Formula & Space group & Case & Theory & Remark & Conduction-band effective mass [m_e] \\
\hline
monoclinic PbGe$_{2}$Cl$_{6}$ & C2/m & uniaxially strained by -2% along [100] & optB88-vdW & - & 0.51 \\
C5H12Cl2N4OZn & P-1 & at 3 GPa & r²SCAN+D3(BJ) & - & 2.51 \\
hexagonal Sb$_{2}$Si$_{3}$S$_{9}$ & P6$_{3}$/m & ε$_{biax}$ = +2% in the (0001) plane & r²SCAN+D3(BJ) & - & 0.83 \\
orthorhombic C$_{6}$H$_{5}$I$_{2}$N & P2$_{1}$2$_{1}$2$_{1}$ & ε$_{biax}$ = -1% in the (010) plane & r²SCAN+D3(BJ)-ATM & doubtful & 2.07 \\